Relaxed structures from a DFT study of Se on Si's site next to interstitial Cl in Si (Fd-3m)

They can include metastable forms and reference structures, such as a clean host or a free molecule. Learned potentials proposed many of the starting structures, and made any amorphous part.

A periodic cell (ClSeSi255, charge +1), relaxed in r2SCAN:
257
Lattice="-10.8885 10.8885 10.8885 10.8885 -10.8885 10.8885 10.8885 10.8885 -10.8885" pbc="T T T"
Si 9.531 9.527 -9.525
Si 10.89 8.167 -8.163
Si 8.168 10.89 -8.169
Si 9.536 6.803 -6.799
Si 8.119 8.155 -5.49
Si 16.327 5.446 -5.438
Si 10.907 5.456 -5.424
Si 13.607 8.162 -5.437
Si 10.881 10.882 -5.449
Si 9.447 9.538 -4.153
Si 9.537 4.089 -4.077
Si 14.968 4.105 -4.061
Si 6.789 6.798 -4.095
Si 6.796 12.259 -4.087
Si 12.278 6.803 -4.048
Si 10.775 8.164 -2.819
Si 10.907 2.742 -2.71
Si 16.327 2.729 -2.72
Si 2.73 5.438 -2.728
Si 8.143 5.434 -2.732
Si 5.439 8.164 -2.73
Si 2.73 10.899 -2.732
Si 8.144 10.89 -2.731
Si 5.436 13.627 -2.736
Si 2.734 16.35 -2.734
Si 13.718 5.528 -2.639
Si 12.032 9.623 -1.485
Si 9.536 1.367 -1.363
Si 14.974 1.368 -1.356
Si 1.377 4.081 -1.358
Si 6.789 4.071 -1.368
Si 12.278 4.118 -1.363
Si 4.086 6.802 -1.365
Si 9.491 6.797 -1.37
Si 1.378 9.534 -1.364
Si 6.791 9.53 -1.365
Si 4.084 12.261 -1.368
Si 9.496 12.265 -1.369
Si 1.381 14.991 -1.367
Si 1.36 20.411 -1.36
Se 12.853 7.579 -0.587
Si 0.006 -0.005 0.004
Si 10.89 0.003 0.001
Si 16.329 0.006 0.007
Si 2.731 2.714 0.002
Si 8.119 2.676 -0.012
Si 13.607 2.73 -0.005
Si 10.774 5.347 -0.002
Si 0.027 5.44 0.003
Si 5.439 5.436 -0.002
Si 2.73 8.166 -0.001
Si 8.142 8.161 -0.006
Si 0.027 10.897 0.001
Si 5.437 10.894 -0.003
Si 10.828 10.933 0.049
Si 2.73 13.621 -0.002
Si 8.139 13.625 -0.001
Si 0.013 16.339 -0.001
Si 2.721 19.052 0
Si 14.985 4.082 1.348
Si 9.531 -1.358 1.361
Si 1.384 1.341 1.363
Si 6.781 1.333 1.366
Si 12.252 1.366 1.358
Si 17.699 1.366 1.36
Si -1.3 4.041 1.356
Si 9.447 4.013 1.372
Si 4.086 4.076 1.366
Si 1.378 6.802 1.368
Si 6.791 6.801 1.363
Si -1.326 9.528 1.361
Si 4.084 9.53 1.363
Si 9.475 9.536 1.37
Si 1.378 12.259 1.366
Si 6.787 12.26 1.362
Si -1.338 14.979 1.362
Si 4.083 14.982 1.363
Si 1.364 17.697 1.365
Si 12.032 6.681 1.456
Si 5.44 -2.715 2.729
Si 10.895 -2.718 2.717
Si 2.733 -0.012 2.729
Si 8.168 -0.002 2.724
Si 13.622 0.007 2.71
Si 0.037 2.694 2.726
Si 5.442 2.714 2.728
Si 10.881 2.718 2.716
Si 16.345 2.731 2.724
Si 2.73 5.435 2.732
Si 8.144 5.436 2.724
Si 13.63 5.464 2.696
Si 0.027 8.167 2.731
Si 5.437 8.163 2.728
Si -2.675 10.894 2.727
Si 2.733 10.895 2.729
Si 8.134 10.903 2.737
Si 0.019 13.621 2.728
Si 5.437 13.621 2.728
Si -2.707 16.331 2.722
Si 2.725 16.34 2.728
Si -2.602 5.377 2.759
Si 10.828 8.215 2.767
Si 4.085 -4.078 4.09
Si 9.534 -4.077 4.078
Si 1.364 -1.364 4.089
Si 6.81 -1.362 4.088
Si 12.273 -1.36 4.063
Si 17.669 -1.357 4.055
Si -1.357 1.364 4.08
Si 4.088 1.353 4.093
Si 9.532 1.358 4.086
Si 14.976 1.37 4.075
Si -4.065 4.088 4.082
Si 1.374 4.068 4.097
Si 6.796 4.079 4.093
Si 12.242 4.101 4.061
Si -1.312 6.802 4.106
Si 4.084 6.798 4.095
Si 9.496 6.798 4.099
Si -4.026 9.535 4.089
Si 1.378 9.533 4.093
Si 6.787 9.528 4.094
Si -1.332 12.258 4.091
Si 4.083 12.26 4.094
Si 9.488 12.267 4.101
Si -4.068 14.967 4.082
Si 1.37 14.982 4.095
Si 12.138 9.552 4.215
Si 8.181 -2.719 5.441
Si 13.62 -2.72 5.436
Si 10.925 0.004 5.416
Si 16.331 0.005 5.437
Si -2.717 2.721 5.449
Si 8.172 2.727 5.443
Si 13.616 2.741 5.423
Si 10.89 5.453 5.439
Si -5.42 10.865 5.448
Si -2.705 13.611 5.445
Si 10.889 -5.431 5.455
Si 5.456 0.002 5.454
Si 2.727 2.701 5.463
Si 0.03 5.436 5.466
Si 5.437 5.43 5.46
Si -2.689 8.164 5.455
Si 2.73 8.164 5.455
Si 8.139 8.165 5.458
Si 0.019 10.894 5.455
Si 5.437 10.895 5.455
Si 10.796 10.923 5.532
Si 2.73 13.626 5.459
Si 8.143 13.627 5.461
Si 9.532 -6.803 6.808
Si 6.822 -4.093 6.795
Si 12.266 -4.08 6.803
Si 4.097 -1.374 6.804
Si 9.589 -1.366 6.763
Si 14.974 -1.356 6.798
Si 1.354 1.339 6.824
Si 6.824 1.36 6.81
Si 12.263 1.375 6.79
Si -1.354 4.082 6.81
Si 4.086 4.061 6.826
Si 9.535 4.087 6.804
Si 14.975 4.104 6.783
Si -4.075 6.813 6.796
Si 1.381 6.799 6.824
Si 6.793 6.796 6.819
Si 12.256 6.815 6.792
Si -6.798 9.532 6.813
Si -1.338 9.528 6.812
Si 4.083 9.529 6.816
Si -4.068 12.248 6.801
Si 1.37 12.261 6.816
Si 6.795 12.252 6.819
Si 9.474 9.517 6.852
Si 8.287 0.037 8.099
Si 10.889 -8.156 8.18
Si 8.179 -5.442 8.169
Si 5.53 -2.669 8.151
Si 10.915 -2.719 8.162
Si 2.742 -0.026 8.186
Si 0.001 2.717 8.176
Si 5.449 2.697 8.19
Si 10.918 2.744 8.158
Si -2.72 5.447 8.163
Si 2.734 5.433 8.183
Si 8.169 5.44 8.169
Si -5.431 8.169 8.166
Si 0.013 8.165 8.173
Si 5.441 8.167 8.177
Si 10.888 8.165 8.165
Si -8.169 10.886 8.17
Si -2.707 10.888 8.164
Si 2.725 10.894 8.174
Si 8.139 10.894 8.197
Si -5.449 13.596 8.156
Si 6.969 -1.322 9.436
Si 9.533 -9.532 9.533
Si 6.822 -6.816 9.518
Si 9.563 -4.093 9.518
Si 9.576 1.384 9.524
Si -4.096 4.097 9.518
Si 1.368 4.07 9.538
Si 6.813 4.074 9.535
Si -6.8 6.816 9.523
Si -1.357 6.806 9.524
Si 4.088 6.801 9.538
Si 9.531 6.802 9.529
Si -4.072 9.531 9.525
Si 1.364 9.531 9.531
Si 6.793 9.526 9.548
Si -6.802 12.241 9.527
Si 4.1 1.316 9.568
Si 4.288 -3.899 9.712
Si 5.626 0.008 10.808
Si 8.181 -8.169 10.892
Si 5.53 -5.46 10.942
Si 8.221 -2.73 10.881
Si 2.736 2.714 10.911
Si 8.2 2.733 10.886
Si -0.001 5.443 10.888
Si 5.458 5.444 10.892
Si -5.448 5.455 10.889
Si -2.717 8.168 10.888
Si 2.721 8.166 10.886
Si 8.172 8.166 10.89
Si -5.455 10.868 10.887
Si 4.816 -2.026 11.584
Si -1.415 4.13 12.24
Si -4.096 6.825 12.248
Si 1.36 6.806 12.245
Si 4.078 9.529 12.239
Si 6.969 -4.175 12.289
Cl 2.851 -1.277 12.333
Si 6.862 1.367 12.258
Si 1.25 1.493 12.274
Si 4.091 4.091 12.254
Si 6.817 6.803 12.253
Si -6.81 9.517 12.251
Si 5.626 -2.802 13.618
Si 5.468 2.726 13.588
Si -0.093 2.81 13.645
Si 2.72 5.448 13.608
Si -2.749 5.475 13.616
Si 5.434 8.165 13.591
Si 2.43 0.254 13.865
Si 4.1 -4.042 14.927
Si 4.14 1.378 14.988
Si -4.093 4.096 14.975
Si 1.353 4.103 14.977
Si 4.086 6.805 14.964
Si 5.449 -5.42 16.308
Si 2.736 -2.7 16.325
Si 2.705 2.719 16.329
Si 5.44 5.433 16.319
Si 1.353 1.366 17.714
Si 4.084 4.074 17.685

A periodic cell (ClSeSi255, charge +1), relaxed in HSE06:
257
Lattice="-10.8781 10.8781 10.8781 10.8781 -10.8781 10.8781 10.8781 10.8781 -10.8781" pbc="T T T"
Si 9.504 9.526 -9.505
Si 10.884 8.215 -8.131
Si 9.527 6.813 -6.798
Si 9.467 12.262 -6.769
Si 12.01 9.601 -6.571
Si 10.881 5.447 -5.442
Si 8.147 8.156 -5.43
Si 8.12 13.618 -5.422
Si 10.694 10.935 -5.256
Si 9.521 4.084 -4.082
Si 14.958 4.094 -4.093
Si 6.791 6.791 -4.075
Si 12.237 6.813 -4.089
Si 6.782 12.226 -4.074
Si 9.41 9.503 -3.971
Si 5.444 2.703 -2.705
Si 10.887 2.731 -2.724
Si 16.318 2.728 -2.73
Si 2.72 5.43 -2.712
Si 8.157 5.435 -2.718
Si 13.598 5.451 -2.728
Si 5.432 8.155 -2.715
Si 10.869 8.156 -2.708
Si 8.089 10.881 -2.651
Si 5.428 13.579 -2.727
Si 4.116 17.528 -1.517
Si 14.96 1.367 -1.367
Si 1.36 4.069 -1.353
Si 6.794 4.077 -1.355
Si 12.242 4.088 -1.366
Si 4.074 6.796 -1.359
Si 9.513 6.791 -1.352
Si 12.234 9.512 -1.354
Si 4.07 12.231 -1.358
Si 6.819 14.918 -1.381
Si 6.755 9.51 -1.316
Si 9.512 12.226 -1.343
Si 2.731 18.854 -0.186
Si 0.008 0.002 0.039
Si 2.714 2.719 0.033
Si 8.144 2.703 -0.005
Si 13.599 2.724 -0.008
Si 19.035 2.719 -0.002
Si 5.438 5.442 0.001
Si 10.871 5.429 0.001
Si 2.715 8.158 -0.003
Si 8.154 8.155 0.007
Si 13.596 8.154 0.001
Si 5.414 10.879 0.025
Si 10.88 10.869 0.008
Si 2.714 13.593 -0.004
Si 8.166 13.579 0.011
Si 0.021 16.343 0.005
Si 5.467 16.265 -0.028
Si 4.09 14.944 1.349
Si 14.961 -1.359 1.36
Si 6.788 1.339 1.387
Si 12.242 1.362 1.355
Si 17.672 1.362 1.355
Si 1.231 1.494 1.396
Si 4.073 4.095 1.365
Si 9.508 4.065 1.359
Si 14.955 4.08 1.354
Si 1.357 6.8 1.354
Si 6.797 6.796 1.364
Si 12.231 6.793 1.358
Si 4.069 9.513 1.37
Si 9.516 9.514 1.364
Si 1.357 12.237 1.357
Si 6.796 12.231 1.369
Si -1.347 14.972 1.359
Si 1.389 17.709 1.389
Cl 3.218 -1.13 2.221
Si 10.887 -2.724 2.724
Si 8.183 -0.01 2.709
Si 13.596 -0.01 2.709
Si 19.022 0.008 2.73
Si 5.405 2.719 2.724
Si 10.877 2.716 2.714
Si 16.31 2.717 2.71
Si 2.712 5.449 2.727
Si 8.15 5.43 2.719
Si 13.593 5.436 2.713
Si 0.003 8.163 2.71
Si 5.442 8.158 2.724
Si 10.875 8.153 2.719
Si 2.723 10.881 2.715
Si 8.16 10.873 2.725
Si 0.002 13.603 2.715
Si 5.442 13.593 2.725
Si -2.711 16.329 2.719
Si 2.729 16.304 2.71
Si -0.105 2.818 2.76
Si 2.26 0.418 3.179
Si 6.781 -1.338 4.044
Si 14.959 -4.085 4.085
Si 4.049 -4.047 4.05
Si 12.241 -1.362 4.082
Si 17.671 -1.366 4.083
Si 14.958 1.339 4.058
Si 9.523 1.359 4.08
Si 1.339 4.115 4.099
Si 6.792 4.069 4.079
Si 12.235 4.076 4.073
Si 17.659 4.085 4.068
Si -1.36 6.808 4.065
Si 4.085 6.8 4.082
Si 9.512 6.793 4.075
Si 14.95 6.8 4.07
Si 1.377 9.516 4.061
Si 6.804 9.516 4.087
Si 12.235 9.516 4.076
Si -1.356 12.242 4.073
Si 4.081 12.237 4.082
Si 9.519 12.234 4.082
Si -4.073 14.966 4.074
Si 1.36 14.96 4.079
Si 6.8 14.951 4.084
Si 4.043 1.494 4.207
Si 5.434 -5.414 5.418
Si 10.885 -5.443 5.447
Si 2.691 -2.663 5.433
Si 8.139 -2.723 5.417
Si 13.598 -2.726 5.442
Si 5.4 0.002 5.43
Si 10.876 -0.005 5.438
Si 16.309 -0.009 5.437
Si 8.155 2.714 5.436
Si 13.59 2.683 5.403
Si 5.439 5.439 5.443
Si 10.87 5.435 5.431
Si 16.305 5.433 5.421
Si -2.707 8.166 5.416
Si 2.729 8.163 5.435
Si 8.168 8.156 5.447
Si 13.592 8.154 5.43
Si 0.035 10.886 5.404
Si 5.445 10.879 5.442
Si 10.878 10.873 5.44
Si -2.716 13.609 5.43
Si 2.724 13.603 5.436
Si 8.159 13.593 5.447
Si -5.44 16.307 5.446
Si 2.678 2.818 5.543
Si -0.014 5.465 5.453
Si 14.961 4.022 6.742
Si -1.301 9.512 6.74
Si 9.52 -6.801 6.801
Si 6.791 -4.074 6.793
Si 12.242 -4.086 6.805
Si 4.066 -1.352 6.813
Si 9.506 -1.363 6.784
Si 14.953 -1.365 6.801
Si 6.789 1.353 6.785
Si 12.234 1.356 6.798
Si -1.363 4.081 6.801
Si 9.515 4.077 6.797
Si -4.057 6.781 6.757
Si 1.373 6.808 6.799
Si 6.804 6.799 6.801
Si 12.235 6.792 6.787
Si 4.085 9.521 6.799
Si 9.533 9.515 6.811
Si -4.071 12.243 6.785
Si 1.366 12.242 6.795
Si 6.805 12.234 6.806
Si -6.799 14.943 6.809
Si 1.329 1.384 6.85
Si 4.082 4.135 6.859
Si 10.87 -2.723 8.149
Si 8.15 -0.003 8.149
Si 13.576 5.344 8.065
Si -5.408 8.138 8.101
Si 0.022 8.166 8.146
Si -2.621 10.903 8.06
Si 8.156 -5.437 8.153
Si 5.436 -2.716 8.158
Si 2.709 0.008 8.173
Si 13.592 -0.005 8.157
Si -0.018 2.74 8.197
Si 5.441 2.719 8.16
Si 10.87 2.715 8.158
Si -2.716 5.438 8.154
Si 8.164 5.441 8.161
Si 2.719 5.475 8.197
Si 5.443 8.161 8.159
Si 10.9 8.155 8.178
Si 2.726 10.883 8.154
Si 8.168 10.875 8.167
Si -3.929 9.5 9.368
Si 9.532 -9.525 9.528
Si 6.798 -6.798 9.512
Si 4.078 -4.078 9.515
Si 9.516 -4.079 9.513
Si 6.798 -1.358 9.515
Si 12.23 -1.362 9.512
Si 4.084 1.362 9.522
Si 9.511 1.356 9.512
Si 1.37 4.085 9.536
Si 6.804 4.08 9.518
Si 12.233 4.073 9.516
Si -1.318 6.781 9.496
Si 4.086 6.82 9.539
Si 9.523 6.805 9.525
Si -9.483 9.54 9.535
Si 1.37 9.524 9.515
Si 6.802 9.52 9.519
Si -6.826 12.217 9.528
Si -1.346 12.243 9.51
Si -5.258 10.903 10.696
Si -2.662 8.138 10.847
Si 5.438 -5.439 10.874
Si 10.873 -5.439 10.878
Si 8.157 -2.717 10.874
Si 5.444 0.002 10.878
Si 10.875 0 10.872
Si 2.728 2.717 10.884
Si 8.168 2.728 10.877
Si 0.018 5.433 10.89
Si 5.443 5.44 10.879
Si 2.721 8.169 10.887
Si 8.158 8.162 10.881
Si 0.01 10.883 10.87
Si 5.438 10.88 10.873
Se -5.908 8.69 11.347
Si 9.457 -6.744 12.234
Si 6.777 -4.058 12.23
Si 4.079 -1.359 12.233
Si 9.518 -1.358 12.232
Si 1.38 1.339 12.237
Si 6.805 1.367 12.235
Si -1.303 4.022 12.233
Si 4.085 4.08 12.24
Si -3.923 6.65 12.2
Si 1.369 6.8 12.245
Si 6.801 6.8 12.238
Si -1.337 9.508 12.224
Si 8.12 -5.403 13.598
Si 5.429 -2.709 13.595
Si 2.73 -0.01 13.599
Si 8.163 0.005 13.591
Si 0.035 2.683 13.605
Si 5.446 2.724 13.596
Si -2.626 5.344 13.619
Si 2.725 5.436 13.601
Si -5.253 7.976 13.586
Si 5.438 8.154 13.599
Si 6.802 -1.354 14.947
Si 4.084 1.362 14.953
Si 1.365 4.076 14.96
Si -1.349 6.792 14.96
Si 5.447 0.005 16.307
Si 2.724 2.716 16.318
Si 4.092 -1.37 17.654
Si 1.359 1.359 17.672
Si 2.73 -0.01 19.012
Si 0.003 2.714 19.04

A periodic cell (ClSeSi255, charge +1), relaxed in DD-r2SCAN (8.5% exact exchange):
257
Lattice="-10.8755 10.8755 10.8755 10.8755 -10.8755 10.8755 10.8755 10.8755 -10.8755" pbc="T T T"
Si 9.503 9.525 -9.503
Si 10.883 8.214 -8.131
Si 9.526 6.812 -6.797
Si 9.463 12.261 -6.767
Si 12.012 9.599 -6.574
Si 10.879 5.446 -5.442
Si 8.146 8.154 -5.429
Si 8.117 13.616 -5.42
Si 10.696 10.933 -5.259
Si 9.519 4.083 -4.081
Si 14.954 4.093 -4.092
Si 6.79 6.79 -4.074
Si 12.234 6.812 -4.089
Si 6.78 12.222 -4.073
Si 9.411 9.502 -3.973
Si 5.442 2.702 -2.703
Si 10.884 2.73 -2.723
Si 16.315 2.728 -2.729
Si 2.719 5.428 -2.711
Si 8.155 5.434 -2.718
Si 13.595 5.45 -2.728
Si 5.431 8.153 -2.715
Si 10.866 8.154 -2.709
Si 8.089 10.878 -2.652
Si 5.426 13.575 -2.728
Si 4.117 17.519 -1.52
Si 14.957 1.367 -1.367
Si 1.36 4.067 -1.352
Si 6.792 4.075 -1.355
Si 12.239 4.087 -1.366
Si 4.074 6.794 -1.359
Si 9.511 6.79 -1.353
Si 12.231 9.51 -1.354
Si 4.069 12.227 -1.358
Si 6.819 14.911 -1.382
Si 6.755 9.508 -1.318
Si 9.51 12.222 -1.342
Si 2.73 18.845 -0.192
Si 0.01 0.003 0.041
Si 2.713 2.717 0.036
Si 8.14 2.702 -0.004
Si 13.595 2.723 -0.008
Si 5.436 5.441 0.001
Si 10.868 5.428 0
Si 2.715 8.156 -0.004
Si 8.152 8.153 0.006
Si 13.593 8.152 0
Si 5.414 10.876 0.023
Si 10.878 10.866 0.007
Si 2.713 13.59 -0.004
Si 8.165 13.575 0.011
Si 0.021 16.338 0.004
Si 5.468 16.255 -0.031
Si 4.089 14.939 1.348
Si 14.958 -1.358 1.36
Si 6.783 1.336 1.386
Si 12.239 1.362 1.354
Si 17.668 1.361 1.354
Si 1.224 1.501 1.401
Si 4.072 4.094 1.365
Si 9.505 4.064 1.359
Si 14.951 4.08 1.353
Si 1.357 6.799 1.353
Si 6.796 6.794 1.363
Si 12.228 6.791 1.357
Si 4.069 9.511 1.368
Si 9.514 9.511 1.363
Si 1.356 12.234 1.357
Si 6.795 12.227 1.368
Si -1.346 14.968 1.359
Si 1.39 17.705 1.386
Cl 3.246 -1.071 2.198
Si 10.884 -2.723 2.724
Si 8.18 -0.011 2.707
Si 13.592 -0.009 2.708
Si 19.017 0.009 2.729
Si 5.401 2.717 2.724
Si 10.874 2.715 2.713
Si 16.306 2.716 2.709
Si 2.711 5.449 2.726
Si 8.148 5.428 2.718
Si 13.59 5.435 2.712
Si 0.004 8.162 2.709
Si 5.441 8.156 2.723
Si 10.872 8.15 2.718
Si 2.723 10.879 2.714
Si 8.158 10.87 2.724
Si 0.003 13.6 2.714
Si 5.441 13.59 2.724
Si -2.71 16.326 2.718
Si 2.729 16.301 2.708
Si -0.11 2.824 2.761
Si 2.255 0.43 3.183
Si 4.051 -4.046 4.047
Si 6.778 -1.339 4.042
Si 14.956 -4.084 4.085
Si 12.238 -1.362 4.081
Si 17.667 -1.366 4.081
Si 14.954 1.339 4.057
Si 9.52 1.358 4.078
Si 1.337 4.118 4.1
Si 6.789 4.067 4.077
Si 12.232 4.075 4.072
Si 17.655 4.084 4.066
Si -1.36 6.808 4.063
Si 4.084 6.799 4.081
Si 9.509 6.791 4.074
Si 14.946 6.798 4.068
Si 1.378 9.515 4.06
Si 6.803 9.514 4.086
Si 12.232 9.514 4.075
Si -1.356 12.239 4.072
Si 4.081 12.234 4.081
Si 9.517 12.231 4.081
Si 6.799 14.947 4.083
Si -4.072 14.963 4.073
Si 1.36 14.956 4.077
Si 4.036 1.502 4.214
Si 5.433 -5.413 5.417
Si 10.883 -5.441 5.446
Si 2.692 -2.662 5.43
Si 8.137 -2.722 5.416
Si 13.594 -2.725 5.441
Si 5.396 0.004 5.427
Si 10.874 -0.005 5.436
Si 16.305 -0.009 5.435
Si 8.152 2.713 5.434
Si 13.586 2.683 5.401
Si 5.438 5.438 5.442
Si 10.867 5.434 5.43
Si 16.301 5.431 5.418
Si -2.706 8.165 5.414
Si 2.729 8.162 5.433
Si 8.166 8.154 5.446
Si 13.589 8.152 5.429
Si 0.035 10.884 5.402
Si 5.444 10.876 5.441
Si 10.877 10.87 5.439
Si -2.715 13.606 5.429
Si 2.723 13.6 5.434
Si 8.157 13.589 5.446
Si -5.439 16.303 5.445
Si 2.676 2.825 5.548
Si -0.015 5.467 5.452
Si 14.958 4.021 6.739
Si -1.301 9.51 6.738
Si 9.518 -6.8 6.8
Si 6.79 -4.072 6.792
Si 12.239 -4.085 6.803
Si 4.065 -1.351 6.81
Si 9.503 -1.363 6.782
Si 14.949 -1.364 6.799
Si 6.787 1.353 6.782
Si 12.231 1.355 6.795
Si -1.362 4.08 6.799
Si 9.513 4.076 6.795
Si -4.055 6.778 6.752
Si 1.374 6.808 6.797
Si 6.802 6.798 6.8
Si 12.232 6.79 6.785
Si 4.084 9.519 6.797
Si 9.531 9.513 6.809
Si -4.07 12.24 6.783
Si 1.365 12.239 6.793
Si 6.804 12.231 6.804
Si -6.797 14.939 6.808
Si 1.328 1.385 6.85
Si 4.082 4.138 6.861
Si 10.867 -2.722 8.147
Si 8.147 -0.002 8.147
Si 13.572 5.342 8.062
Si -5.405 8.133 8.094
Si 0.023 8.165 8.144
Si -2.62 10.901 8.057
Si 8.154 -5.436 8.151
Si 5.434 -2.715 8.156
Si 2.708 0.009 8.171
Si 13.589 -0.005 8.154
Si -0.019 2.74 8.196
Si 5.439 2.719 8.158
Si 10.867 2.714 8.155
Si -2.715 5.436 8.152
Si 8.162 5.44 8.159
Si 2.718 5.476 8.197
Si 5.442 8.159 8.158
Si 10.897 8.153 8.176
Si 2.725 10.881 8.152
Si 8.166 10.873 8.165
Si -3.926 9.495 9.363
Si 9.531 -9.523 9.526
Si 6.797 -6.796 9.51
Si 4.077 -4.077 9.512
Si 9.513 -4.078 9.511
Si 6.796 -1.358 9.512
Si 12.227 -1.362 9.51
Si 4.083 1.361 9.52
Si 9.509 1.356 9.509
Si 1.371 4.084 9.534
Si 6.803 4.079 9.516
Si 12.23 4.071 9.513
Si -1.315 6.778 9.492
Si 4.086 6.82 9.539
Si 9.521 6.803 9.523
Si -9.48 9.537 9.535
Si 1.37 9.522 9.513
Si 6.801 9.518 9.517
Si -6.824 12.211 9.529
Si -1.346 12.24 9.508
Si -5.254 10.896 10.692
Si -2.656 8.133 10.842
Si 8.155 -8.156 10.873
Si 5.436 -5.437 10.871
Si 10.871 -5.437 10.875
Si 8.155 -2.716 10.871
Si 5.443 0.002 10.875
Si 10.872 0 10.869
Si 2.728 2.716 10.882
Si 8.167 2.728 10.874
Si 0.019 5.431 10.887
Si 5.442 5.439 10.877
Si 2.721 8.168 10.886
Si 8.157 8.161 10.879
Si 0.01 10.881 10.868
Si 5.437 10.878 10.87
Se -5.908 8.685 11.344
Si 9.452 -6.738 12.231
Si 6.774 -4.055 12.227
Si 4.077 -1.358 12.23
Si 9.516 -1.357 12.229
Si 1.38 1.339 12.234
Si 6.804 1.367 12.232
Si -1.302 4.021 12.231
Si 4.084 4.08 12.237
Si -3.918 6.644 12.195
Si 1.369 6.798 12.242
Si 6.8 6.798 12.235
Si -1.336 9.505 12.221
Si 8.116 -5.399 13.595
Si 5.427 -2.708 13.592
Si 2.729 -0.009 13.596
Si 8.161 0.005 13.587
Si 0.036 2.683 13.602
Si 5.445 2.723 13.593
Si -2.624 5.342 13.617
Si 2.725 5.435 13.598
Si -5.246 7.969 13.583
Si 5.437 8.152 13.596
Si 6.8 -1.353 14.943
Si 4.083 1.362 14.949
Si 1.365 4.075 14.956
Si -1.348 6.79 14.956
Si 5.445 0.005 16.303
Si 2.724 2.715 16.314
Si 4.092 -1.37 17.649
Si 1.359 1.358 17.669
Si 2.73 -0.011 19.008
Si 0.004 2.713 19.036
